DFT results

According to optB88-vdW//r2SCAN+rVV10, the reaction Ru(EtCp)2 → C14H17Ru* + H* (by C-H scission; Ru(EtCp)2 = bis(ethylcyclopentadienyl)ruthenium) at a full inhibitor layer of 2,2,6,6-tetramethyl-3,5-heptanedione (enol) (bound by Hthd → C11H19O2* + ½ H2; 1.3 per nm²), less one molecule per cell, on clean copper (111) surface (lateral cell area: 1.48 nm²) (remark: not checked against measurements; an unconfirmed saddle; the inhibitors move aside, over an unknown barrier) has a transition-state energy (relative to the separated reactants) of 0.40 eV, an activation barrier (from the adsorbed state) of 1.72 eV and a shift of the transition-state energy by the inhibitor (inhibited less uninhibited surface, each at its best site) of 0.23 eV.
According to DFT (PBEsol), an interstitial H atom in alpha-Al$_2$O$_3$ (in the q = -1 charge state) has an on-site force constant of H (softest direction) of 5.9 eV/Å², an on-site force constant of H (intermediate direction) of 5.9 eV/Å² and an on-site force constant of H (stiffest direction) of 16.3 eV/Å².
According to CCSD(T)//ωB97X-D3(BJ), the gas-phase dissociative ionization e⁻ + ZrCl(OEt) → Zr(OEt)⁺ + Cl + 2 e⁻ (remark: not checked against measurements; a ground state's spin is unsure) has a thermochemical threshold energy at 0 K of 11.04 eV.
At the DFT (r2SCAN) level, an O atom (bonded to 2 In and 1 Ga; 3.54 Å from the defect) at interstitial H (charge -1; as a hydroxyl; nearest metals In at 2.4 Å, In at 2.7 Å, In at 2.7 Å, In at 2.8 Å and In at 3.0 Å) in a-InGaO (In:Ga = 1:2) (remark: such values missed their lab check; a learned potential made the glass; it may ionize in a larger cell; metals trap two of the electrons, and in HSE06 such forms are almost never as stable as charge +1; includes a lasting rearrangement of the glass) shows a quadrupole coupling C_Q of ¹⁷O of -5.46 MHz and a field-gradient asymmetry η of 0.75.
According to HSE06 on r2SCAN geometries, an O atom (bonded to 2 In, 1 Ga and 1 Zn; 3.04 Å from the defect) at interstitial H (charge -1; as H on metal; nearest metals In at 1.8 Å, In at 2.1 Å, Zn at 2.6 Å, Ga at 3.1 Å and In at 3.2 Å) in amorphous In-Ga-Zn-O (In:Ga:Zn = 3:1:2) (remark: such values missed their lab check; a learned potential made the glass; usually not the lowest form at this charge) has a quadrupole coupling C_Q of ¹⁷O of 3.98 MHz.
According to DFT (r2SCAN), O vacancy in the vicinity of the a-InGaZn$_4$O$_7$/a-Al$_2$O$_3$ interface (3.0 Å from interface 1 in a-Al$_2$O$_3$, coordinated by 3 Al, E$_F$ at the a-InGaZn$_4$O$_7$ VBM, chemical potential referenced to O$_2$ molecules) (remark: one site in one model; the defect moves or rebonds away from this site; not converged with the cell's size; a lower structure may be missing; not checked against measurements) has a formation energy (charge +2) of 1.32 eV.
At the DFT (r2SCAN) level, ZrO$_2$ (polar orthorhombic, No. 29) doped with Mg and Mo on 3.12% and 3.12% of the cation sites respectively (fully relaxed, one Zr$_{30}$MgMoO$_{64}$ special quasirandom structure (SQS), single-domain, x_1 along the long axis and x_3 along P, with P referenced to fluorite) (remark: not checked against measurements) shows an elastic constant C44 of 81 GPa, an elastic constant C55 of 72 GPa and an elastic constant C66 of 110 GPa.
At the RPBE//r2SCAN+rVV10 level, the reaction HfCp2Cl2 → Hf(C5H5)2Cl* + Cl* (HfCp2Cl2 = dichlorobis(cyclopentadienyl)hafnium) on clean TiSi$_2$(001) with the C54 structure (lateral cell area: 1.57 nm²) (remark: r2SCAN+rVV10 missed its lab check on barriers; the adsorbed molecule has a nearly broken bond; the slab has a lower form) shows an activation barrier (from the adsorbed state) of 0.22 eV.
According to ωB97X-D3(BJ), gaseous TeOCl2 (name: dichlorooxotellurium) has a zero-point energy of 0.141 eV.
According to harmonic transition-state theory on rev-vdW-DF2, dissociation of adsorbed SiBrCl$_3$ into SiCl$_3$* and Br* on Si-terminated Mo$_3$Si(110) (remark: this method missed its lab check on barriers; DFT didn't follow the whole path) has a log10 of the backward rate constant in s⁻¹ (300 °C, per site at unit coverages) of -1.1 and a log10 of the reaction probability per collision from the gas (300 °C) of -1.5.
According to r2SCAN+rVV10, a surface Ru atom (bonded to H, 6 Al and 4 Ru, and to S of the adsorbate; 0.2 Å above the adsorbate-free surface's top heavy atom) beside reacted MeSH (split into CH3S (on Ru) and H (on Ru)) on bare (110) face of RuAl (areal coverage of 1.00 per square nanometer) (remark: other products may be lower) has a bond length Ru-H of 1.78 Å, a shortest bond length Ru-Al of 2.61 Å, a longest bond length Ru-Al of 2.74 Å, a shortest bond length Ru-Ru of 2.95 Å, a longest bond length Ru-Ru of 3.11 Å and a bond length Ru-S (to the adsorbate) of 2.31 Å.
According to r2SCAN+rVV10//rev-vdW-DF2, HCO adsorbed on the Rh(211) surface (remark: the same calculation in rev-vdW-DF2 missed its lab check; the slab's lower magnetic state isn't used) has a formation energy (against CH4(g), H2O(g) and H2(g)) of 0.96 eV.
According to PBE0-D3(BJ), the gas-phase reaction GaCl2(OtBu) → GaCl2 + OtBu (remark: not checked against measurements) has a bond dissociation enthalpy at 298 K of 345.4 kJ/mol and a reaction entropy at 298 K and 1 bar of 186 J/(mol K).
At the PBEsol ΔSCF on r2SCAN geometries level, a W substitutional on Ti in rutile TiO$_2$ (charge +2, atom: O with 1 W at 1.91 Å and 2 Ti at 2.05 to 2.06 Å, 1.9 Å from the defect) (remark: such values missed their lab check) shows a core-level O 1s binding-energy shift (relative to the perfect crystal) of 0.43 eV.
According to r2SCAN+rVV10//rev-vdW-DF2, an adlayer of SiCl on Co(0001) (0.85 nm² cell) (remark: not checked against measurements; lies above a mixture of thinner and denser layers in rev-vdW-DF2; its magnetic state may differ from rev-vdW-DF2's) has a mean formation energy per adsorbate (3.5 per nm², against SiH4(g), HCl(g) and H2(g)) of -1.93 eV.
At the hybrid DFT (HSE06) level, a regular Si-O bond near the interface of HfO2/SiO2 on Si0.75Ge0.25(001) strained to Si (0.5 Å into the amorphous SiO2 from interface 1, the upper (001) face of Si0.75Ge0.25 against SiO2, total charge 0, reaction: Si-O + HF → Si-F + H-O) (remark: one path at one site in one model; may include a change elsewhere in the stack; not checked against measurements) shows an energy of the initial state relative to the neutral site alone and HF in the gas of -0.04 eV, an energy of the transition state relative to the neutral site alone and HF in the gas of 0.94 eV and an energy of the final state relative to the neutral site alone and HF in the gas of -0.05 eV.